Formula	Symmetry	System	Theory	Remark	Result
CoNi₂RuSi₈	R3̄m, no. 166	uniaxially strained by -2% along [11̄00]	DFT-PBEsol	-	calculated band gap 0.00 eV
In₂Te	Cmcm, no. 63	under 2 GPa	DFT (LDA)	-	calculated band gap 0.00 eV
InBi4Se7	P-3m1	-	hybrid DFT (HSE06)	-	calculated band gap 0.00 eV
Pu3Sn	P4mm	-	PBEsol+SOC	-	density of states within about 0.4 eV of the Fermi level 3.059 states/eV per atom; largest spin moment on one atom 4.676 μB; largest orbital moment on one atom, in size 2.061 μB
ordered Cs₀.₂₅Rb₀.₂₅K₀.₅Cl	P2/m, no. 10	-	DFT (r2SCAN)	-	mean electron mass 0.44 m_e
Bi₂Ge₂O₇	Fd3̄m, no. 227	+2.4% strain along the [001] axis, no transverse cell relaxation	DFT (r2SCAN)	-	calculated band gap 2.66 eV
ordered PbS₀.₄Se₀.₄Te₀.₂	C2/m, no. 12	-	hybrid DFT (HSE06)	doubtful	mean electron mass 0.15 m_e
Mg₅S₂Te₄Zn	P3m1, no. 156	-	DFT (LDA)	-	mean electron mass 0.18 m_e
ordered SrMg₀.₅Cd₁.₅	Cm, no. 8	-	DFT (r2SCAN)	-	density 5.016 g/cm³; mean distance to the nearest neighbour 3.116 Å; lattice constant b 5.127 Å; β of the conventional cell 133.7 °; mean distance from the Cd site to its 4 nearest neighbours 2.983 Å
Ruddlesden-Popper Ba₄S₁₀Zr₃	I4/mmm, no. 139	uniaxially strained by +3% along [110]	PBE0	-	calculated band gap 1.84 eV
Ba₂CoO₆P	Fm3̄m, no. 225	AFM, alternating (111) planes	DFT (LDA)	-	net moment 0.00 μB/atom
BiO₆Ru₂	P3̄1m, no. 162	under biaxial strain of +3% in the (0001) plane	DFT-PBEsol	-	energy relative to the unstrained cell 14.90 meV/atom; mean in-plane stress, positive in tension 6.793 GPa